First-principles data

| Compound | Symmetry | Case | Method | Remark | Result |
|---|---|---|---|---|---|
| the reaction SiBrCl2* → SiBrCl* + Cl* on Si-terminated TaSi2(10-12) | - | - | harmonic transition-state theory on RPBE//rev-vdW-DF2 | - | log10(k<sub>1</sub>/s⁻¹), forward step, T = 200 °C 12.2; log10(k<sub>1</sub>/s⁻¹), forward step, T = 300 °C 12.3; log10(k<sub>1</sub>/s⁻¹), forward step, T = 400 °C 12.3; log10(k<sub>rev</sub>/s⁻¹) at 300 °C, per site at unit coverages 10.6 |
| single Rh atom on freestanding h-BN monolayer with a 21.8° tilt grain boundary of pentagon-heptagon (5-7) pairs containing N-N bonds | - | - | rev-vdW-DF2 on r2SCAN+rVV10 geometries | not checked against measurements; the highest hop lies on one face, not in the crossing | crossing barrier from the upper face to the lower face, with the landed adatom as initial state 1.17 eV; permeation barrier through the sheet from the lower side, relative to the adsorption site where the atom lands 1.68 eV |
| breakup of surface-bound SiH<sub>2</sub>Cl into surface-bound SiHCl and H fragments on (021)-oriented, Si-terminated C49 TiSi<sub>2</sub> (crystal axes chosen so that a < c < b) | - | - | optB88-vdW//rev-vdW-DF2 | not checked against measurements | ΔE of reaction with adsorbates at infinite separation -0.11 eV |
| the reaction SiH3CH2CHCH2* → CH2CHCH2* + SiH3* on Si-terminated MnP-type RhSi(011) (axes b < a < c) | - | - | harmonic transition-state theory on optB88-vdW//rev-vdW-DF2 | the same calculation in rev-vdW-DF2 missed its lab check on barriers; it probably has a faster way to split | log10(k<sub>1</sub>/s⁻¹), forward step, T = 200 °C -4.3; log10(k<sub>1</sub>/s⁻¹), forward step, T = 300 °C -1.2; log10(k<sub>1</sub>/s⁻¹), forward step, T = 400 °C 1.1; log10(k<sub>rev</sub>/s⁻¹) at 300 °C, per site at unit coverages -8.6; log10 of the reaction probability per gas-surface collision at 300 °C -10.3 |
| elementary step NH<sub>3</sub>* + F* → NH<sub>2</sub>* + HF* on Al/Ni-terminated NiAl(110) | - | - | harmonic transition-state theory on r2SCAN+rVV10//rev-vdW-DF2 | the same calculation in rev-vdW-DF2 missed its lab check on barriers | log10 of the forward rate constant in s⁻¹ at 200 °C, per site at unit coverages -1.8; log10 of the forward rate constant in s⁻¹ at 300 °C, per site at unit coverages 0.4; log10 of the forward rate constant in s⁻¹ at 400 °C, per site at unit coverages 2.0; log10(k<sub>rev</sub>/s⁻¹) at 300 °C, per site at unit coverages 10.9 |
| ordered Hf<sub>0.5</sub>Zr<sub>0.5</sub>O<sub>2</sub> | Cmmm | point defect Ga<sub>Hf</sub>, best-case growth conditions for incorporation, μ_Ga = -3.57 eV and μ_Hf = -9.21 eV with the elemental standard states as zero | r2SCAN with HSE06 band edges | the host itself is unstable; the chemical potentials are unsure; not checked against measurements | formation energy in the +2 charge state with the Fermi level at the valence band maximum 1.53 eV; formation energy in the -1 charge state with the Fermi level at the valence band maximum 2.99 eV; formation energy in the -3 charge state with the Fermi level at the valence band maximum 13.23 eV; defect formation enthalpy with the Fermi energy at midgap 0.34 eV |
| elementary step Mo(C<sub>6</sub>H<sub>6</sub>)* → Mo* + C<sub>6</sub>H<sub>6</sub>* over the (110) facet of molybdenum with oxygen preadsorbed at 10.7 atoms nm⁻² | - | in-plane cell area 1.12 nm² | RPBE//rev-vdW-DF2 | this method puts whole depositions too far uphill; the layer rearranges into a higher form than its reference, and a lower one may exist; the layer has a lower arrangement that the search missed | ΔE of reaction with adsorbates at infinite separation 1.57 eV |
| α-quartz SiO<sub>2</sub> | P3<sub>2</sub>21 | Cu<sub>i</sub>-C<sub>Si</sub>, charge +2, spin 1/2, about C1 symmetry, nucleus: Si with 4 O at 1.59 to 1.68 Å and 1 Cu at 2.61 Å, 2.61 Å from the atom with the most spin | DD-PBE0 on HSE06 geometries | - | Voronoi spin population of the atom 0.000 electrons |
| the gas-phase dissociative ionization e⁻ + MgEt2 → MgEt⁺ + C2H5 + 2 e⁻ | - | - | PBE0-D3(BJ)//ωB97X-D3(BJ) | not checked against measurements | thermochemical threshold E<sub>th</sub>(0 K) 8.66 eV |
| clean (100) surface of silicon with p(2×2) ordering of buckled dimers | - | C atom (bonded to 3 H and S) of intact adsorbed MeSH, surface coverage 0.85 nm⁻² | r2SCAN on r2SCAN+rVV10 geometries | at best metastable, as a reacted form is lower | atoms-in-molecules (AIM) charge on C in the ground state -0.13 e |
| wurtzite AlN with 16.7% Sc on the cation sublattice | - | (0001)-oriented film at -1% biaxial strain, single Al<sub>40</sub>Sc<sub>8</sub>N<sub>48</sub> special quasirandom structure, monodomain | r2SCAN+rVV10 | not checked against measurements | piezoelectric tensor element e33 1.72 C m⁻²; piezoelectric tensor element e31 -0.73 C m⁻²; piezoelectric tensor element e15 -0.36 C m⁻²; effective e<sub>31</sub> of a clamped film -1.43 C m⁻² |
| thermal ALD of Ir on Ir(111) from IrCl3, then B2H6 | - | doses: 10 Pa for 2 s then 100 Pa for 10 s, with 5 s purges | a mean-field microkinetic model on optB88-vdW//rev-vdW-DF2 (worse than guessing on published processes) | this model missed its lab check; saturation is unsure, as dense layers rebuild the surface | T<sub>low</sub> of the atomic layer deposition window, scanned from 50 to 400 °C 125 °C; highest temperature of the ALD window, scanned from 50 to 400 °C 275 °C |
| parallel-plate capacitor of wurtzite-type AlN(0001) with both Mo(110) plates grounded | - | 8 cation planes thick, bcc Mo strained to fit the film, abrupt single-domain model, polarized from bottom to top, with one N moved from the film's outermost layer into the electrode at the top interface, one per 42 Å², neutral cell, planes counted from the interface that the polarization points away from | r2SCAN+rVV10 | not checked against measurements | local band energy relative to E<sub>F</sub> in cation plane 7, with the defect minus without -0.72 eV; local band energy relative to E<sub>F</sub> in cation plane 8, with the defect minus without -0.31 eV |
| alpha-Al2O3 | R-3c | Zn on Al's site next to a vacancy of O, charge -1, atom: Zn with 4 O at 2.03 to 2.35 Å and 2 Al at 2.58 to 2.61 Å, part of the defect | PBEsol ΔSCF on r2SCAN geometries | such values missed their lab check, which had only other elements | Zn 2p XPS chemical shift vs. Zn on the Al site (q = -1) 0.29 eV |
| wurtzite CdSe | P63mc | interstitial C, in the growth that favours it most, with chemical potentials relative to the elements of 0 eV for C | r2SCAN+rVV10 with HSE06 band edges | a lower state may be missing; the defect may not keep this charge in a larger cell; an unsure finite-size correction; not checked against measurements | formation energy in the +4 charge state with the Fermi level at the valence band maximum 3.92 eV |
| antipolar orthorhombic (Pbca) ZrO2 with Mg on 3.12% of the cation sites and compensating vacancies on 1.56% of the O sites | - | clamped to the polar phase's (001) plane at +1% biaxial strain, in its own lowest orientation, one quasi-random Zr31MgO63 cell | r2SCAN+rVV10 | - | cell volume normalized per cation site 33.92 Å^3; (σ<sub>xx</sub> + σ<sub>yy</sub>)/2 with z along the plane normal, tensile positive 2.9 GPa |